DFT results

formula; symmetry; case; method; remark; result; measured
NiCu3Ag3Zn; Amm2; -; MACE-MPA-0 (machine-learned potential); -; "G_VRH 33.70 GPa; E_VRH 91.28 GPa; maximum phonon frequency at Γ (simulation cell) 198.4 1/cm; energy of mixing ΔE_mix (reference states: NiCu6Zn and NiAg6Zn, both in space group P4/mmm) 61.16 meV/atom; isotropic Poisson ratio (VRH) 0.354; longitudinal wave speed c_L in a polycrystal 4.033 km s⁻¹"; -
RbAlPH; P63mc; (11-20) surface, 5.9 Å film; WC; doubtful: it includes the strain energy of another functional's geometry; specific surface energy 0.59 J m⁻²; -
Sc3PdAg3O8; C2/m; -; PBEsol+DMFT; -; "maximum dynamically screened moment of a d shell in the paramagnetic state 0.018 μB; largest instantaneous d-shell moment m_inst 1.113 μB"; -
MgHfPd2; P63/mmc; Au_Pd center, on 1 of 16 sublattice sites; r2SCAN+SOC; doubtful: it includes the strain energy of another functional's geometry; substitutional energy 0.11 eV; -
ZrP2O6F2; P-3m1; -; HSE06+D3; -; volume 14.0 Å³ per atom; -
Ti3TaIn2; P-3m1; (10-10)-oriented surface, d_slab = 12.1 Å; HISS; doubtful: it includes the strain energy of another functional's geometry; specific surface energy 2.11 J m⁻²; -
tetragonal yttrium dicarbide; -; W_Y center, on 1 of 16 sublattice sites; PBEsol; -; DOS within ~0.4 eV of E_F 0.260 states/eV per atom; -
AgHg2BS4; Pmn21; In_Hg center, on 1 of 8 sublattice sites; r2SCAN+D4; -; substitutional energy -0.08 eV; -
La3Sn4Bi; I4/mcm; Pb_Sn center, on 1 of 16 sublattice sites; r2SCAN+SOC; -; DOS within ~0.4 eV of E_F 0.540 states/eV per atom; -
TaC; I4/mmm; neutral C vacancy, under -1.6% of biaxial strain in the (001) plane, 32-atom cell, C-rich; PBEsol; -; E_form 0.53 eV; -
SnTaO3; C2; (100) surface, 5.2 Å film; r2SCAN+D3(BJ)-ATM; -; specific surface energy 0.79 J m⁻²; -
indium sulfide; Cm; -; HSE06; -; "calculated largest gap near E_F 1.845 eV; calculated E_LUMO − E_HOMO 1.845 eV"; In2S3 (β, I41/amd): band gap = 2.0 eV (direct)
BaCu2Ga5; Immm; (010)-oriented surface, d_slab = 7.1 Å; r2SCAN; doubtful; E_vac − E_F 3.65 eV; -
B4PAs2Sb; R3m; (11-20)-oriented surface, d_slab = 3.4 Å; MVS; -; ionization energy 5.77 eV; -
NbW2MoS8; Imm2; Mo_W× center, pure-element reservoirs, 24-atom supercell; optB88-vdW; doubtful: it includes the strain energy of another functional's geometry; E_form -0.11 eV; -
tetragonal silver tantalate; -; (100)-oriented surface, d_slab = 5.5 Å; GW (G₀W₀@r2SCAN); -; calculated smallest valence-to-conduction band gap at the same k-point 4.977 eV; -
Rb2NaZrOF5; I4mm; (100)-oriented surface, d_slab = 12.3 Å; r2SCAN; -; electron affinity 1.33 eV; -
Hf3Ta3NbC7; P1; -; r2SCAN+SOC; -; DOS within ~0.4 eV of E_F 0.261 states/eV per atom; -
La3ScO6; R-3; neutral O vacancy (next to 1 Sc), 40-atom cell, from the pure elements; SOGGA; doubtful: it includes the strain energy of another functional's geometry; E_form 6.58 eV; -
SnHg3Se4; Pmn21; -; HSE06; -; "lattice parameter a 8.731 Å; cell length b 7.573 Å; unit-cell edge length c 7.600 Å; theoretical density 6.850 g/cm³; average nearest-neighbor distance 2.687 Å; shortest interatomic distance 2.650 Å"; -
Sr2Pt5Ag5; Pmmm; Li substituting for Ag (12-fold site), 1 in 10; r2SCAN; -; substitutional energy -0.65 eV; -
BeGeSb2; I-42d; (110)-oriented surface, d_slab = 6.2 Å; r2SCAN; -; specific surface energy 0.81 J m⁻²; -
AuCu4; I4/mmm; (110)-oriented surface, d_slab = 7.7 Å; r2SCAN+D4; -; DOS within ~0.2 eV of E_F 0.284 states/eV per atom; -
orthorhombic silicon diphosphide; Pnma; ultrathin sheet, 2L; EV93; -; CBM effective mass 0.26 m_0; -
SrPdIn3Ga; Cm; -; PBEsol; -; formation energy -0.49 eV/atom; -
NiNb2S4Se2; -; Te_S center (next to 3 Nb) in a sheet, on 1 of 12 sublattice sites; r2SCAN+SOC; doubtful; E_vac − E_F 5.36 eV; -
Pd3AuBi6Sb2; R-3; -; r2SCAN; -; "lattice parameter a 9.445 Å; unit-cell edge length c 12.01 Å; theoretical density 10.81 g/cm³; average nearest-neighbor distance 2.782 Å; shortest interatomic distance 2.775 Å"; -
NiAgAl2; P4/mmm; (110)-oriented surface, d_slab = 10.2 Å; HSE06; doubtful: it includes the strain energy of another functional's geometry; specific surface energy 1.31 J m⁻²; -
TiS3; -; neutral S-on-Ti antisite in a sheet, 32-atom cell; HSE12s; -; calculated E_LUMO − E_HOMO 0.431 eV; -
In4GaP4As; Imm2; (100)-oriented surface, d_slab = 8.2 Å; r2SCAN+D3(BJ); -; specific surface energy 0.82 J m⁻²; -
HfZrSSe3; P-3m1; -; BEEF-vdW; -; "calculated largest gap near E_F 0.386 eV; calculated E_LUMO − E_HOMO 0.386 eV"; -
LaPtPdIn; P-6m2; (11-20) surface, 11.5 Å film; r2SCAN+SOC; doubtful: it includes the strain energy of another functional's geometry; specific surface energy 1.12 J m⁻²; -